According to r²SCAN+rVV10, Rb₂CdPuS₄ (P2/m, #10) has an effective mass of holes in the b direction of 0.37 m₀ and a hole effective mass along the a axis of 2.9 m₀.
At the r2SCAN level, zinc tellurite (Pbca, #61) shows a hole effective mass along the c axis of 2.1 m₀, an effective mass of holes in the b direction of 3.4 m₀ and a hole effective mass along the a axis of 4.2 m₀.
According to r2SCAN, Y₂MgPdO₆ (R3̄, #148) has a hole effective mass mh* in the (001) plane of 1.9 m₀ and a hole effective mass along the c axis of 2.2 m₀.
According to r2SCAN, YRhF₇ (P2₁/c, #14) has an effective mass of holes in the b direction of 12 m₀ and a valence-band hole effective mass at an angle of 11° to the reciprocal axis c* of 23 m₀.
At the r2SCAN level, DyWB₄ (Pbam, #55) shows a hole effective mass along the c axis of 0.15 m₀, a hole effective mass along the a axis of 0.86 m₀ and an effective mass of holes in the b direction of 2.5 m₀.
According to r2SCAN, monoclinic Li2ZrO3 (C2/c) has a valence-band hole effective mass at an angle of 7° to a of 1.8 m₀, a valence-band hole effective mass at an angle of 7° to the reciprocal axis c* of 2.5 m₀ and an effective mass of holes in the b direction of 2.7 m₀.
According to r2SCAN, Li₆BiSb (R3̄m, #166) has a hole effective mass mh* in the (001) plane of 0.28 m₀ and a hole effective mass along the c axis of 0.55 m₀.
According to r2SCAN, Sr₂Hf₇O₁₆ (R3̄, #148) has a hole effective mass mh* in the (001) plane of 2.8 m₀ and a hole effective mass along the c axis of 28 m₀.
At the r²SCAN+rVV10 level, CsAg₅Te₃ (P4₂/mnm, #136) shows a hole effective mass mh* in the (001) plane of 4.5 m₀ and a hole effective mass along the c axis of 0.18 m₀.
According to r²SCAN+U, FePaMoO6 (P-31c) has a hole effective mass mh* in the (001) plane of 1.9 m₀ and a hole effective mass along the c axis of 1.2 m₀.
According to r2SCAN, potassium ethanedioate (Pbam, #55) has an effective mass of holes in the b direction of 1.7 m₀, a hole effective mass along the a axis of 3.9 m₀ and a hole effective mass along the c axis of 14 m₀.
At the r²SCAN+rVV10 level, CH₄O₇P₂Pu (P1̄, #2) shows a mh* (11° from c) of 9.2 m₀ and a valence-band hole effective mass at an angle of 37° to the reciprocal axis a* of 18 m₀.
At the r2SCAN level, BaLa₂TiN₄ (Cmcm, #63) shows a hole effective mass along the a axis of 1.4 m₀, a hole effective mass along the c axis of 5.9 m₀ and an effective mass of holes in the b direction of 20 m₀.
At the r²SCAN+U level, β-manganese(IV) oxide shows a hole effective mass mh* in the (001) plane of 2.1 m₀ and a hole effective mass along the c axis of 2.1 m₀.
According to r²SCAN+U, SrCr₁₀O₁₅ (Cmce, #64) has a hole effective mass along the a axis of 10 m₀, an effective mass of holes in the b direction of 21 m₀ and a hole effective mass along the c axis of 24 m₀.
According to r2SCAN, pentalithium gallate (Pmmn, #59) has a hole effective mass along the a axis of 1.0 m₀, a hole effective mass along the c axis of 4.1 m₀ and an effective mass of holes in the b direction of 8.2 m₀.